Computed values

r²SCAN predicts that the (101) surface of Ti5V4C6 [P21/m] has a work function of 3.80 eV.

HSE predicts that LiSr2Mg2AlN4 [P1] has a calculated least direct gap of 2.83 eV and a calculated band gap with spin-orbit coupling of 2.83 eV.